Computed values

Formula  Space group  Case  Theory  Remark  Result
rutile tin(IV) oxide  P4$_2$/mnm  B$_\text{Sn}$  HSE06  not checked against measurements  highest stable charge 3 e; lowest stable charge -1 e
2H-tungsten(IV) sulfide  P6$_3$/mmc  B$_\text{W}$  DD-RSH-CAM  this method missed its lab check  highest stable charge 0.00 e; lowest stable charge -2 e
alpha-germanium(II) selenide  Pnma  Sb$_\text{Se}$  r2SCAN+rVV10 with HSE06 band edges  a charge may not be stable; this method missed its lab check  highest stable charge 1 e
2H-moly disulfide  -  Ni$_\text{i}$  r2SCAN+rVV10 with HSE06 band edges  a lower state may be missing; a further charge may be stable  highest stable charge 1 e; lowest stable charge 0.00 e